Calculated properties

formula & space group & case & functional & remark & highest optical phonon frequency at Γ [cm-1] \\
\hline
TaMoRuPt & Ama2 & - & SevenNet-0 (machine-learned potential) & without LO-TO splitting & 279 \\
AlNb4 & C2/m & - & PET-OMat-S (machine-learned potential) & without LO-TO splitting & 275 \\
GeC (germanium carbide) & P4_2/mnm & - & r2SCAN & without LO-TO splitting & 816 \\
YGaO3 & R-3c & on the lattice of LaGaO3 & PBEsol & without LO-TO splitting & 627 \\
ordered In0.6Al0.4As & R3m & +4.5% uniaxial strain along [0001], other dimensions held & PBEsol & without LO-TO splitting & 331 \\
ScGa2Al2N5 & R3m & - & HSE12 & without LO-TO splitting & 828 \\
LaCoP & I4_1md & +0.8% biaxial strain in the (001) plane & r2SCAN & without LO-TO splitting & 308 \\
LaPb2 & I4_1/amd & - & PBEsol & without LO-TO splitting & 129 \\
SiGe4C & I-4m2 & at 3 GPa & LDA & without LO-TO splitting & 570 \\
Ba3SeTe2 & Immm & - & HSE06 & without LO-TO splitting & 110 \\
ZnTlAs3O6 & R3 & - & MACE-MPA-0 (machine-learned potential) & without LO-TO splitting & 761 \\
CsInMo2O8 & P-3m1 & on the lattice of RbInMo2O8 & SevenNet-0 (machine-learned potential) & without LO-TO splitting & 927 \\